Computed values

compound & symmetry & method & remark & result \\
\hline
Li$_3$FrS$_2$ & P$\bar{3}$m1, #164 & DFT-r2SCAN & - & hole eff. mass (directional harmonic avg.) 2.973 m_e \\
Rb$_2$SeO$_2$F$_4$ & I4/mmm, #139 & DFT-HSE06 & doubtful & hole eff. mass (directional harmonic avg.) 7.061 m_e \\
PbCa$_2$Cl$_6$ & C2/m, #12 & DFT (LDA) & - & hole eff. mass (directional harmonic avg.) 1.609 m_e \\
ordered GaSe$_{0.25}$S$_{0.75}$ & Cm, #8 & SCAN+rVV10 & - & hole eff. mass (directional harmonic avg.) 0.399 m_e \\
Ta$_2$AlScO$_8$ & Cmmm, #65 & MS1 & - & hole eff. mass (directional harmonic avg.) 1.995 m_e \\
MoCa$_3$O$_6$ & R$\bar{3}$, #148 & HSE12s & doubtful & hole eff. mass (directional harmonic avg.) 3.688 m_e \\
Cd3Zn3S4Se2 & P3m1 & TASK & - & hole eff. mass (directional harmonic avg.) 0.504 m_e \\
ordered Ga$_{0.2}$Al$_{0.8}$P & I$\bar{4}$, #82 & PBEsol+SOC & - & hole eff. mass (directional harmonic avg.) 0.347 m_e \\
IrCdRbI$_4$Cl$_2$ & C2, #5 & r2SCAN+D3(BJ)-ATM+SOC & doubtful & hole eff. mass (directional harmonic avg.) 3.039 m_e \\
NaHClBr & Cm & DFT-PBEsol & - & hole eff. mass (directional harmonic avg.) 1.923 m_e; G$_{VRH}$ 3.01 GPa; E$_{VRH}$ 8.39 GPa; Poisson's ratio (Hill) 0.394; polycrystalline P-wave velocity 2.756 km/s \\
TiAu$_2$Cs$_2$S$_4$ & C222, #21 & DFT-r2SCAN & - & hole eff. mass (directional harmonic avg.) 0.661 m_e; largest normal-mode wavenumber at the simulation cell's Brillouin-zone center 401.0 1/cm \\
FeLaRa$_2$O$_6$ & Fm$\bar{3}$m, #225 & DFT-PBEsol & not the ground state; doubtful & hole eff. mass (directional harmonic avg.) 2.441 m_e \\